First-principles data

At the r²SCAN level, a self-trapped hole in B-Ta2O5 (C2/c) shows a self-trapping energy E_ST of 0.51 eV, an E_t − E_v of 1.68 eV, a strain energy of the distorted lattice of 1.17 eV and a hopping barrier of 0.24 eV.
According to r2SCAN+rVV10, a self-trapped hole (STH) in RbI3 (No. 62) has a self-trapping energy E_ST of 0.21 eV, an E_t − E_v of 0.60 eV and a strain energy of the distorted lattice of 0.39 eV.